First-principles data

bare Cu(111) surface, reaction Hf(NMe2)4 → C8H23HfN4* + H* (by C-H scission; Hf(NMe2)4 = tetrakis(dimethylamido)hafnium) at a full inhibitor layer of thiophene (bound by thiophene → C4H3S* + ½ H2; 4.7 per nm²), 1.48 nm² cell
functional: r2SCAN+rVV10
remark: not checked against measurements; an unconfirmed saddle; the inhibitors move aside, over an unknown barrier
transition-state level, with the zero of energy at the separated reactants: 1.26 eV
E_a from the adsorbed state: 1.87 eV

gas-phase reaction CH3C(O)OH + cyclo[OSiH2OSiH2OSiH2] → CH3C(O)OSiH2OSiH2OSiH2OH, second reactant: a molecular model of a siloxane ring of three Si; surface modeled: silica
functional: PW6B95-D3(BJ)//ωB97X-D3(BJ)
remark: not checked against measurements
ΔH_rxn at 298 K: -21.9 kJ mol⁻¹

atomic N adsorbate on Si(110) capped with one H per top Si atom, coverage 0.80 per nm²
functional: HSE06-D3//r2SCAN+rVV10
remark: not checked against measurements; at best metastable, as a reacted form is lower in r2SCAN+rVV10; a bond of the surface opens
adsorption energy (negative if bound): -3.90 eV
adsorption energy referenced to half a gas-phase N2 molecule: 1.01 eV

amorphous SiO2 of low density, one CO molecule, at one cell's lowest site, centred 3.02 Å from the nearest atom of the undisturbed glass, closest contact C to O 3.00 Å
functional: r2SCAN on r2SCAN+rVV10 geometries
remark: not checked against measurements; the glass is a bond-switching model
energy of solution from the gas phase (negative if energetically favourable): -0.08 eV